CrW3C2N2 [P3m1]; DFT (LDA); density of states within about 0.2 eV of the Fermi level 0.344 states/eV per atom
Zr3VO [Cmcm], spins ferromagnetic; DFT-r2SCAN; density of states within about 0.2 eV of the Fermi level 0.625 states/eV per atom; spin polarisation near the Fermi level -15.47 %; largest spin moment on one atom 1.969 μB